We ran ωB97M-V/C-PCM//B3LYP-D4 on the aqueous Si(SiH₃)₂(OH)-GeH₃ + HF₂⁻ reaction (Si–Ge cleavage, SiGe cluster model) (extra explicit waters: 3, etchant: 1 M, mechanism: associative) (remark: this method missed its lab check; no saddle was found, so a constrained structure stands in for it) and found that its ΔG‡(TS2) with respect to the separated reactants for Si–Ge bond scission at 25 °C is 60.6 kJ mol⁻¹.
We ran DFT-r2SCAN on an unsupported 0.52-nm-thick nanosheet with (100) faces, made of TaAs in I4₁md (3 monolayers) and found that its relaxed d_1,2 (top layer = 1) is 1.752 angstrom and its relaxed d_2,3 (top layer = 1) is 1.752 angstrom.
We ran LAK on r2SCAN geometries on an In atom (bonded to 5 O; 2.57 Å from the defect) at an O vacancy holding two H (charge +2; as one H on metal and a hydroxyl; the missing O was bonded to 3 In and 1 Zn; nearest metals In at 2.1 Å, In at 2.1 Å, In at 2.6 Å, Zn at 2.7 Å and Ga at 3.2 Å) in InGaZnO₄ quenched into the amorphous state at 3 K ps⁻¹ (remark: such values missed their lab check, which had only other elements; a learned potential made the glass) and found that its indium-115 quadrupolar coupling C_Q is 196 MHz.
When the aqueous Ga(OH)₂(H₂O)-OGa(OH)₂(H₂O) + H₂PO₄⁻ reaction (Ga–O cleavage, Ga₂O₃ cluster model) (3 additional explicit water molecules, 1 M etchant, pathway in which the metal first binds the incoming group) is calculated with ωB97M-V/SMD//B3LYP-D4 (remark: this method missed its lab check; the metal has fewer neighbors than in many solids, so may react far more easily than its film; the metal may hold too few waters; ωB97M-V's barriers on metals are below measured ones; forms with a further bridge, which can be much lower, were left out), the largest free energy barrier at 25 °C measured from the reactants or any preceding minimum is 22.2 kJ mol⁻¹ and the log10(k_Eyring/s⁻¹) per bond at 25 °C with 1 mol/L etchant is 8.9.
When a substitutional C impurity at the B site neighboring a B vacancy defect (C(B)–Vac(B)) in cubic BN (in the q = -2 charge state) is calculated with DFT-r2SCAN (remark: such values missed their lab check, which had only other elements), the initial-state chemical shift of the B 1s binding energy with respect to the defect-free host, averaged over 2 atoms located 2.1 Å from the center of the defect is -1.33 eV, the initial-state chemical shift of the B 1s binding energy with respect to the defect-free host, averaged over 2 atoms located 2.2 Å from the center of the defect is -1.56 eV, the initial-state chemical shift of the B 1s binding energy with respect to the defect-free host, averaged over 4 atoms located 3.3 Å from the center of the defect is -1.80 eV and the B 1s binding energy shift relative to defect-free bulk in the initial-state approximation (single atom 3.8 Å from the defect centre) is -1.82 eV.
When the band of the antisymmetric deformation of CH3 bonded to N (the lower in wavenumber of 2 such; 2 modes per cell) at the reacting site after the step SiMe3(NMe2) → SiMe3* + NMe2* on bare monoclinic HfO₂ (1̄11) slab (simulation cell of 1.3 nm²) is calculated with DFT-PBEsol (remark: not checked against measurements; the product may have lower forms), the IR intensity per cell from the dynamic dipole normal to the surface is 4.1 km/mol.
When wurtzite AlN with Mg on 12.5% of the cation sites and Zr on 12.5% of the cation sites, with the dopants filling adjacent basal planes in turn (stress-free, Al36Mg6Zr6N48 cell, single domain) is calculated with DFT-r2SCAN (remark: not checked against measurements), the piezoelectric constant e33 is 1.27 C/m2, the piezoelectric constant e31 is -0.46 C/m2, the piezoelectric constant e15 is -0.46 C/m2 and the effective thin-film piezoelectric coefficient e31,f is -0.90 C/m2.
When the splitting of NiS(g) into atomic nickel and atomic sulfur is calculated with r2SCAN-D4//ωB97X-D3(BJ) (remark: not checked against measurements; an electronic state is unsure), the bond dissociation energy at 0 K is 3.90 eV.